First-principles data

| Compound | System | Theory | Remark | Result |
|---|---|---|---|---|
| amorphous In-Zn-O with In:Zn = 1:1 | Zn atom (bonded to 5 O at 1.93 to 2.41 Å), pristine structure from quench run 1 | r²SCAN | such values missed their lab check; a learned potential made the glass | ⁶⁷Zn quadrupolar coupling constant C_Q 21.7 MHz; electric field gradient asymmetry parameter 0.74 |
| NF3/Pt(111), clean surface | adsorbed as the whole molecule, 0.94 per square nanometre | rev-vdW-DF2 | the same calculation in r2SCAN+rVV10 missed its lab check; at best metastable, as a reacted form is lower in r2SCAN+rVV10 | binding energy to the surface (negative if bound) -0.19 eV |